Calculated properties

1. GaAlAsP (Cc): r²SCAN mean atomic volume 21.6 A^3/atom
2. Mn3Ni7Ge2 (I4/mmm): r²SCAN maximum on-site magnetic moment 3.73 μ_B, J_s 1.27 T, absolute DOS spin polarization at E_F 14 %, energy by which FM order is favored over the best competing order 30 meV per magnetic atom
3. Na5Au10Ga16 (P63/m), (10-11) surface: r²SCAN surface energy σ 0.73 J m-2
4. CaCuSF (No. 129): r2SCAN+rVV10 maximum acousto-optic figure of merit M_2 for longitudinal waves 1.79 10⁻¹⁵ s³/kg, highest value of the Brillouin figure n⁷p²/(ρv) 146 10⁻⁹ m² s/kg, mean refractive index change per unit pressure 2.60 10⁻³ per GPa, max. stress optical coefficient (SOC) 10.5 per TPa